Computed values

GGA-PBE predicts that tetragonal RbZn<sub>2</sub>Sb<sub>2</sub> (No. 139) has a magnetic moment of 0.00 μB per atom. r²SCAN predicts that CsPt2O3 (P-3m1) has an electronic permittivity by r2SCAN of 5.58. HSE predicts that tetragonal CuZn<sub>2</sub>GaS<sub>4</sub> (No. 121) has a theoretical least direct gap of 2.69 eV. r2SCAN+rVV10 predicts that tetragonal KCrSCl<sub>2</sub> (No. 123) has a magnetic moment of 0.60 μB per atom. GGA-PBE gives tetragonal Li<sub>4</sub>OI<sub>2</sub> (No. 123) a density of 3.80 g/cm³, an energy above competing phases of 62 meV/atom and a cohesive energy of 3.18 eV/atom. GGA-PBE predicts that trigonal YCuAsH (No. 156) has a theoretical band gap of 0.10 eV. r²SCAN gives SrHfF6 (Fm-3m) a theoretical least direct gap of 8.05 eV. HSE gives rhombohedral manganese ditelluride (No. 166) a theoretical band gap of 0.00 eV.